1. thermal ALD of Rh on Rh(211) from Rh(acac)(cod), then O2, then H2, doses: 10 Pa for 2 s then 100 Pa for 10 s then 100 Pa for 10 s, with 5 s purges, acac: acetylacetonate, cod: 1,5-cyclooctadiene: a mean-field microkinetic model on optB88-vdW//rev-vdW-DF2 (worse than guessing on published processes) (remark: this model missed its lab check; every site acts as a step edge in the model; the precursor already loosens a ligand as it lands; the model has no sink for the precursor's carbon, so any that stays limits growth; saturation is unsure, as dense layers rebuild the surface; self-limited growth) net growth per cycle (GPC) of Rh at 200 °C 1.6 atoms/nm², net growth per cycle (GPC) of Rh at 300 °C 1.5 atoms/nm², net growth per cycle (GPC) of Rh at 400 °C 1.5 atoms/nm²